First-principles data

RPBE predicts that AISe (AgInSe2) [P4/nmm] (ε_biax = +3% in the (001) plane) has a density of states within about 0.2 eV of the Fermi energy of 0.315 states/eV per atom.

r2SCAN gives TaTi4C5 [I4/mmm] ((100) in-plane biaxial strain of +1.6%, no out-of-plane cell relaxation) a density of states within about 0.2 eV of the Fermi energy of 0.204 states/eV per atom.

PW91 gives HfTaC2 [P4/mmm] a density of states within about 0.2 eV of the Fermi energy of 0.268 states/eV per atom and a Fermi-surface average of vF of 7.907 10⁵ m/s.

LDA gives β-Bi2Pd (-1.2% strain applied along the [110] axis) a density of states within about 0.2 eV of the Fermi energy of 0.394 states/eV per atom, a Fermi-surface average of vF of 9.162 10⁵ m/s, an E_strain of 0.770 meV per atom and a σ (uniaxial, tension positive) of -0.758 GPa.

PBE predicts that TaNb3As2P2 [Cm] (+1.6% strain applied along the [100] axis) (remark: doubtful) has a density of states within about 0.2 eV of the Fermi energy of 0.164 states/eV per atom.

RPBE predicts that NiV2 [Fm-3m] has a density of states within about 0.2 eV of the Fermi energy of 1.979 states/eV per atom, a Fermi-surface average of vF of 2.229 10⁵ m/s, a c11 of 159.4 GPa, a c12 of 122.3 GPa and a c44 of -20.03 GPa.

PBE gives L12 Ni3Ge [Pm-3m] (at 4 GPa) (remark: doubtful) a density of states within about 0.2 eV of the Fermi energy of 0.471 states/eV per atom.

rSCAN gives Mg6As3Bi [R-3m] a density of states within about 0.2 eV of the Fermi energy of 0.063 states/eV per atom.

r2SCAN gives ZnB4Sn [Pmmm] a density of states within about 0.2 eV of the Fermi energy of 0.202 states/eV per atom.

rev-vdW-DF2 predicts that 3R-tantalum disulphide (under an applied pressure of 2 GPa) has a density of states within about 0.2 eV of the Fermi energy of 0.769 states/eV per atom and a Fermi-surface average of vF of 2.710 10⁵ m/s.

PBEsol predicts that TiTaW2 [Pmmm] has a density of states within about 0.2 eV of the Fermi energy of 1.181 states/eV per atom and a Fermi-surface average of vF of 4.723 10⁵ m/s.

r2SCAN predicts that VHfTa2Ge2 [Amm2] (under an applied pressure of 6 GPa) has a density of states within about 0.2 eV of the Fermi energy of 0.616 states/eV per atom.

PBE gives Co2AlSi2 [P-3m1] (+3.38% shear strain between [11-20] and [0001]) a density of states within about 0.2 eV of the Fermi energy of 0.305 states/eV per atom, an E_strain of 3.219 meV per atom and a shear stress of 2.540 GPa.

r2SCAN predicts that Ta2CS [R-3m] (ε_biax = -2.4% in the (10-10) plane) has a density of states within about 0.2 eV of the Fermi energy of 0.376 states/eV per atom, a Fermi-surface average of vF of 5.492 10⁵ m/s, an E_strain of 21.07 meV per atom and an average in-plane stress (σxx + σyy)/2 (tensile > 0) of -10.35 GPa.

r2SCAN predicts that MoNi3 [Pmmn] (+2.25% shear strain between [010] and [001]) has a density of states within about 0.2 eV of the Fermi energy of 0.719 states/eV per atom.

rev-vdW-DF2 predicts that PtMoS4 [P2/m] has a density of states within about 0.2 eV of the Fermi energy of 0.558 states/eV per atom.